Calculated properties

* CoFe in Cmmm, (010) surface, 11.9 Å film: DFT-PBEsol work function 5.02 eV